First-principles data

* C10H24N2NiO6 (space group C2, no. 5), under 2 GPa: rVV10 minimum optical phonon frequency ω_min at the Γ point (imaginary modes negative) -29.83 cm⁻¹
* silicon(IV) selenide (space group I-42d, no. 122), under 6 GPa: r2SCAN theoretical smallest valence-to-conduction band gap at the same k-point 2.073 eV
* chalcopyrite AISe (space group I-42d, no. 122), biaxially strained by +1% in the (110) plane, cell otherwise fixed: LDA E_strain 2.137 meV/atom, mean in-plane normal stress in the tension-positive convention 1.222 GPa
* Mn5Mo2 (space group I4/mmm, no. 139): r2SCAN+rVV10 (remark: doubtful) mean atomic volume 14 Å³ per atom
* SrHgS2O8 (space group R-3, no. 148): WC electron effective mass m* 0.88 m0
* C7H3F2N (space group P21/m, no. 11): PET-MAD-S 1.6+D3(BJ) (machine-learned potential) formation energy from the elements -0.3 eV/atom
* AlB2-type manganese diboride (space group P6/mmm, no. 191): HSE06 (remark: not the ground state) net magnetic moment μ 1.1 μB per atom; vs expt.: saturation moment per atom = 0.0833 μB (AlB2 type, bulk magnetic measurements)
* Hf4ZrS8Te2 (space group P3m1): HSE06 theoretical E_gap 0.0 eV